transition-state theory on rev-vdW-DF2//r2SCAN+rVV10 run on OH-covered SiO2 (0001) surface (α-quartz model) with 9.7 silanediol-type hydroxyls per nm², counted as OH, etch step (*O)2SiF(OH) + HF(g) → (*O)SiF2(OH) + *OH (HF breaking the Si-O back bond), 1.44 nm² surface cell (remark: r2SCAN+rVV10 missed its lab check on barriers) finished: log10 of the pseudo-first-order rate constant in s⁻¹ per free site, from the gas at 1 Torr and 25 °C = -16.4, log10 of the pseudo-first-order rate constant in s⁻¹ per free site, from the gas at 1 Torr and 250 °C = -8.3, log10 of the pseudo-first-order rate constant in s⁻¹ per free site, from the gas at 1 Torr and 600 °C = -3.9, log10 k_ads→TS (s⁻¹) at 25 °C, adsorbed state as reactant = -14.3, log10 k_ads→TS (s⁻¹) at 250 °C, adsorbed state as reactant = -2.8, log10 k_ads→TS (s⁻¹) at 600 °C, adsorbed state as reactant = 3.3
transition-state theory on HSE06-D3(BJ)//r2SCAN+rVV10 with a ωB97M-V cluster correction run on otherwise H-terminated Si(110), reaction SiH3Cl(g) → SiH3* + Cl* (dissociative adsorption) at two bonded surface atoms (bare Si and bare Si), 1.25 nm² surface cell (remark: r2SCAN+rVV10 missed its lab check on barriers) finished: lg(r/s⁻¹) per free surface site, gas → TS, 1 Torr, 400 °C = 3.2, lg(r/s⁻¹) per free surface site, gas → TS, 1 Torr, 600 °C = 2.9, lg(r/s⁻¹) per free surface site, gas → TS, 1 Torr, 800 °C = 2.8, lg(r/s⁻¹) per free surface site, gas → TS, 1 Torr, 1000 °C = 2.7, log10 k_ads→TS (k in s⁻¹) at 400 °C = 10.3, log10 k_ads→TS (k in s⁻¹) at 600 °C = 10.6